monoclinic ordered CuGa0.5Al0.5SeS [C2, no. 5], (11-1)-oriented surface; r2SCAN meta-GGA; surface energy σ 0.5 J m-2